Simulation summary

At the r2SCAN+rVV10 shifted to the HSE06 gap level, C3H11NO7P2Zn (#2) shows an index of refraction at 589 nm for light polarized 36° from the c-axis of 1.59, a principal refractive index at 589 nm (49° from a) of 1.61 and a refractive index for 589 nm light polarised at an angle of 42° to the b-axis of 1.62.